According to rev-vdW-DF2, the band of the N-C stretch of CH2 bonded to C and N (mixed with the N-C stretch of CH3 bonded to N; the higher in wavenumber of 2 such; 3 modes per cell) at the reacting site after the step Si-H* + Hf(NEtMe)4 → Si-Hf(NEtMe)3* + HNEtMe on dimerized 2×1 (100) surface of Si0.5Ge0.5 with one hydrogen atom chemisorbed on each dimer atom (1.2 nm² cell) (remark: one random arrangement of the alloy; the product may have lower forms) has a harmonic wavenumber (intensity-weighted mean) of 1152 cm-1. At the harmonic transition-state theory on optB88-vdW//rev-vdW-DF2 level, the reaction MoH2Cp2* → MoH2(cyclo[CCHCHCHCH])(Cp)* + H* on Mo(110) precovered with 11.4 H per nm² (1.75 nm² cell) (remark: the same calculation in rev-vdW-DF2 missed its lab check on clean surfaces' barriers; an adsorbate's ring lies on the surface, and has nearly left its metal; an adsorbed state may be short-lived; the barrier may be far too high, as the path may not begin at the reactant's lowest pose; may be too fast, as any rise to the separated fragments isn't counted) shows a log10 of the forward rate constant in s⁻¹ (200 °C) of 2.4, a log10 of the forward rate constant in s⁻¹ (300 °C) of 4.3 and a log10 of the forward rate constant in s⁻¹ (400 °C) of 5.7. According to ωB97M-V without VV10//ωB97X-D3(BJ), gaseous MgCpCl (name: chloro(cyclopentadienyl)magnesium) has a dipole moment of 3.02 D. At the optB88-vdW//rev-vdW-DF2 level, the MoSi2(110) surface step SiI3CH3(a) → SiI2CH3(a) + I(a) (tetragonal phase, Mo/Si-terminated) (remark: the same calculation in rev-vdW-DF2 missed its lab check; the saddle has no imaginary mode on a rigid slab; the barrier may be too low, as DFT didn't follow the whole path; an earlier saddle may be higher) shows an activation barrier from the adsorbed reactant of 0.32 eV and an energy of the transition state relative to the gas-phase reactant of -2.62 eV.